crystal, space group, system, theory, length of the most stretched Co–O bond at 12.5% tensile strain [Å], length of the most stretched Co–O bond at 15% tensile strain [Å], length of the most stretched Co–O bond at 17.5% tensile strain [Å], length of the most stretched Co–O bond at 20% tensile strain [Å], length of the most stretched Co–O bond at 22.5% tensile strain [Å], length of the most stretched Co–O bond at 25% tensile strain [Å]
PtCoO2, R-3m, "delafossite structure, in tension along [10-10], other stresses relaxed", DFT (r2SCAN), 2.021, 2.058, 2.101, 2.150, 2.205, 2.266